clean Rh(111), HfCl4 adsorbed on a full inhibitor layer of (dimethylamino)trimethylsilane (bound by SiMe3(NMe2) → SiC5H14N* + ½ H2; 2.0 per nm²), less one molecule per cell,, in-plane cell area 0.99 nm² by r²SCAN+rVV10 (remark: r2SCAN+rVV10's magnetism here may be an artefact) => closest Cl···Rh contact, Cl of the molecule to Rh of the surface 2.42 Å, closest Hf···Rh contact, Hf of the molecule to Rh of the surface 2.49 Å, z(Hf, precursor) − z(top heavy atom, undisturbed layer) -2.5 Å, sum of the Bader net atomic charges over the adsorbed molecule -0.24 e